Q: What does LDA give for perovskite BaTiO3 with 2 N substituting for O and 1 O vacancy per 8 formula units (lowest-energy config. found, stress = 0, SG P1, pseudocubic a ≤ b ≤ c) (remark: the same calculation in PBEsol on the r2SCAN+rVV10 structure missed its lab check)?
A: The optical permittivity along a is 6.49, the optical permittivity along b is 6.62 and the optical permittivity along c is 6.26.

Q: What does PBEsol on r2SCAN+rVV10 geometries give for GdScO3 (perovskite) ((110) layer biaxially strained by 0%, P-1 space group, pseudocubic a axis no longer than b) (remark: this method missed its lab check)?
A: The optical permittivity along a is 4.93, the optical permittivity along b is 4.67 and the optical permittivity along c is 4.94.

Task: estimate the LDA result for perovskite CaTiO3 with 1 Zn for Ti and 2 La for Ca in 8 formula units (lowest arrangement found, stress-free, space group P1, pseudocubic axes a ≤ b ≤ c) (remark: the same calculation in PBEsol on the r2SCAN+rVV10 structure missed its lab check).
Answer: optical permittivity along a 6.03, optical permittivity along b 5.96 and optical permittivity along c 6.03

Task: estimate the LDA result for perovskite (CaTiO3)_8 containing 2 Ca-site Nd and 2 Ti-site Al (single SQS, zero stress, space group Pm, pseudocubic axes a ≤ b ≤ c) (remark: the same calculation in PBEsol on the r2SCAN+rVV10 structure missed its lab check).
Answer: optical permittivity along a 5.72, optical permittivity along b 5.62 and optical permittivity along c 5.69

Q: What does r2SCAN+rVV10 give for perovskite KNbO3 ((110) film at +2% biaxial strain, space group Cm, pseudocubic axes a ≤ b) (remark: not checked against measurements; functionals give different space groups; one mode may be slightly unstable; from finite fields, so perhaps 2-3% low)?
A: The optical permittivity along a is 4.86, the optical permittivity along b is 4.86 and the optical permittivity along c is 4.58.

Q: What does PBEsol on r2SCAN+rVV10 geometries give for perovskite SrZrO3 with 1 La for Sr and 1 Na for Sr in 8 formula units (lowest arrangement found, stress-free, space group Pm, pseudocubic axes a ≤ b ≤ c) (remark: this method missed its lab check)?
A: The optical permittivity along a is 4.71, the optical permittivity along b is 4.67 and the optical permittivity along c is 4.69.

Q: What does PBEsol give for KTaO3 (perovskite) ((111) thin film under +2% biaxial strain, SG Cm, pseudocubic a ≤ b ≤ c) (remark: the same calculation in PBEsol on the r2SCAN+rVV10 structure missed its lab check)?
A: The optical permittivity along a is 5.36, the optical permittivity along b is 5.36 and the optical permittivity along c is 5.30.

Q: What does PBEsol on r2SCAN+rVV10 geometries give for perovskite SrZrO3 with 1 Sr vacancy and 1 O vacancy in 8 formula units (lowest arrangement found, stress-free, space group Pm, pseudocubic axes a ≤ b ≤ c) (remark: this method missed its lab check)?
A: The optical permittivity along a is 4.53, the optical permittivity along b is 4.58 and the optical permittivity along c is 4.40.

Q: What does LDA give for a perovskite superlattice with BaTiO3 and CaTiO3 layered parallel to the (111) plane (2/2 superlattice, fully relaxed, space group R3, pseudocubic axes with a ≤ b ≤ c) (remark: the same calculation in PBEsol on the r2SCAN+rVV10 structure missed its lab check)?
A: The optical permittivity along a is 6.20, the optical permittivity along b is 6.20 and the optical permittivity along c is 6.20.

Q: What does PBEsol give for perovskite-type CaTiO3 with 1 W on the Ti sublattice and 1 vacancy on the Ca sublattice per 8 formula units (lowest-energy config. found, stress = 0, SG P1, pseudocubic a ≤ b ≤ c) (remark: the same calculation in PBEsol on the r2SCAN+rVV10 structure missed its lab check)?
A: The optical permittivity along a is 6.19, the optical permittivity along b is 6.08 and the optical permittivity along c is 6.17.

Q: What does PBEsol give for the 16-formula-unit anatase TiO2 cell containing 1 substitutional Sc_Ti and 1 interstitial Li_i (energetically preferred among the configurations studied, free of stress, space group No. 25 (Pmm2), a ≤ b (ideal anatase host axes)) (remark: the same calculation in PBEsol on the r2SCAN+rVV10 structure missed its lab check)?
A: The optical permittivity along a is 6.63, the optical permittivity along b is 6.57 and the optical permittivity along c is 6.05.

Task: estimate the PBEsol result for perovskite BaZrO3 with 1 Mg for Ba in 8 formula units (stress-free, space group Amm2, pseudocubic axes a ≤ b ≤ c) (remark: the same calculation in PBEsol on the r2SCAN+rVV10 structure missed its lab check).
Answer: optical permittivity along a 4.84, optical permittivity along b 4.83 and optical permittivity along c 4.83

Task: estimate the LDA result for a rutile TiO2/SnO2 (101) superlattice (1/3 cation-layer stacking, stress-free Pc structure, axes of the ideal rutile cell) (remark: the same calculation in PBEsol on the r2SCAN+rVV10 structure missed its lab check).
Answer: optical permittivity along a 4.85, optical permittivity along b 4.93 and optical permittivity along c 5.39

Task: estimate the PBEsol result for perovskite SrTiO3 with 1 Bi_Sr and 1 Na_Sr substitutions in 8 formula units (lowest-energy config. found, stress = 0, SG P1, pseudocubic a ≤ b ≤ c) (remark: the same calculation in PBEsol on the r2SCAN+rVV10 structure missed its lab check; functionals give different space groups).
Answer: optical permittivity along a 6.25, optical permittivity along b 6.15 and optical permittivity along c 5.94

Q: What does PBEsol give for perovskite-type CaTiO3 with 2 Er on the Ti sublattice and 1 vacancy on the O sublattice per 8 formula units (lowest-energy config. found, stress = 0, SG P1, pseudocubic a ≤ b ≤ c) (remark: the same calculation in PBEsol on the r2SCAN+rVV10 structure missed its lab check)?
A: The optical permittivity along a is 5.05, the optical permittivity along b is 4.97 and the optical permittivity along c is 4.77.

Q: What does PBEsol give for rutile TiO2 with 1 In for Ti and 1 F for O in 16 formula units (lowest arrangement found, stress-free, space group Cm, the ideal rutile cell's axes a ≤ b) (remark: the same calculation in PBEsol on the r2SCAN+rVV10 structure missed its lab check)?
A: The optical permittivity along a is 6.80, the optical permittivity along b is 6.80 and the optical permittivity along c is 8.14.

Q: What does PBEsol on r2SCAN+rVV10 geometries give for (Zn, Ta) co-doped rutile TiO2 with 2 Zn and 4 Ta on Ti sites in 12 formula units (lowest arrangement found, stress-free, space group Cmmm, the ideal rutile cell's axes a ≤ b) (remark: this method missed its lab check)?
A: The optical permittivity along a is 6.45, the optical permittivity along b is 6.45 and the optical permittivity along c is 6.93.

Q: What does PBEsol give for the anatase polymorph of TiO2 with 1 La and 1 Sb incorporated substitutionally at Ti sites for every 16 formula units (minimum-energy configuration among those examined, symmetry P1, at zero applied stress, ideal anatase axes ordered a ≤ b) (remark: the same calculation in PBEsol on the r2SCAN+rVV10 structure missed its lab check; functionals give different space groups)?
A: The optical permittivity along a is 6.21, the optical permittivity along b is 6.23 and the optical permittivity along c is 5.72.

Q: What does PBEsol on r2SCAN+rVV10 geometries give for Ba4Zr3O10 (Ruddlesden-Popper) ((001) film, +2% biaxial strain, Cmce, axes of the ideal Ruddlesden-Popper cell with a ≤ b) (remark: this method missed its lab check)?
A: The optical permittivity along a is 4.71, the optical permittivity along b is 4.71 and the optical permittivity along c is 4.79.

Q: What does LDA give for perovskite SrHfO3 with 1 Mg_Hf and 1 W_Hf substitutions in 8 formula units (stress-free P-1 structure, most stable ordering found, pseudocubic frame with a ≤ b ≤ c) (remark: the same calculation in PBEsol on the r2SCAN+rVV10 structure missed its lab check)?
A: The optical permittivity along a is 4.56, the optical permittivity along b is 4.58 and the optical permittivity along c is 4.54.

Task: estimate the LDA result for perovskite SrZrO3 with 1 Sc for Zr and 1 F for O in 8 formula units (lowest arrangement found, stress-free, space group P1, pseudocubic axes a ≤ b ≤ c) (remark: the same calculation in PBEsol on the r2SCAN+rVV10 structure missed its lab check).
Answer: optical permittivity along a 4.46, optical permittivity along b 4.59 and optical permittivity along c 4.59

Task: estimate the PBEsol result for a perovskite superlattice with BaTiO3 and BaZrO3 layered parallel to the (001) plane (1 and 1 cation planes in turn, stress-free, space group Amm2, pseudocubic axes a ≤ b) (remark: the same calculation in PBEsol on the r2SCAN+rVV10 structure missed its lab check; its symmetry isn't settled).
Answer: optical permittivity along a 5.12, optical permittivity along b 5.12 and optical permittivity along c 5.37

Q: What does PBEsol give for a rock-salt CaO supercell with 1 of its 16 Ca atoms replaced by Sr (Im-3m, σ_ij = 0, pseudocubic a_pc ≤ b_pc ≤ c_pc) (remark: the same calculation in PBEsol on the r2SCAN+rVV10 structure missed its lab check)?
A: The optical permittivity along a is 3.86, the optical permittivity along b is 3.86 and the optical permittivity along c is 3.86.

Task: estimate the LDA result for (Zn, Sb) co-doped rutile TiO2 with 4 Zn and 8 Sb on Ti sites in 12 formula units (most stable configuration found, fully relaxed, P42/mnm symmetry, ideal rutile axes, a ≤ b) (remark: the same calculation in PBEsol on the r2SCAN+rVV10 structure missed its lab check).
Answer: optical permittivity along a 4.58, optical permittivity along b 4.58 and optical permittivity along c 4.92

Task: estimate the LDA result for a (100) superlattice of anatase TiO2 and SnO2 (2 and 1 cation planes in turn, stress-free, space group Imma, the ideal anatase cell's axes) (remark: the same calculation in PBEsol on the r2SCAN+rVV10 structure missed its lab check).
Answer: optical permittivity along a 5.71, optical permittivity along b 5.53 and optical permittivity along c 5.50